DFT results

[r²SCAN] Ca4SSe3 in P4/mmm, on the lattice of Sr4SSe3: calculated electronic band gap = 2.85 eV
[r²SCAN] ScYCTe in P3̄m1, No. 164, on the lattice of YScCSe: calculated electronic band gap = 0.00 eV